When AgCuAl₃ [I4mm] is calculated with r²SCAN, the length of lattice vector a is 2.794 Å and the unit-cell parameter c is 19.34 Å.

When substitutional S on the As site (S_As) in In₄P₂AsSb [I-42m] (1-in-4 replacement) is calculated with r²SCAN, the length of lattice vector a is 6.128 Å, the unit-cell parameter c is 12.24 Å, the mean dopant-site bond length (CN = 4) is 2.664 Å and the volume change per atom is 0.456 %.

We ran r2SCAN+D3(BJ) on substitutional As on the Se site (As_Se) (site 2 of 3) in Mo₂SSe₃ [P3m1] (8.33% As substitution) and found that its length of lattice vector a is 3.277 Å, its unit-cell parameter c is 12.64 Å, its mean dopant-site bond length (CN = 3) is 2.507 Å and its volume change per atom is -0.917 %.

We ran GGA-PBEsol on Y₂MnPt₃Ga₄ [P-4m2] and found that its length of lattice vector a is 4.013 Å and its unit-cell parameter c is 11.02 Å.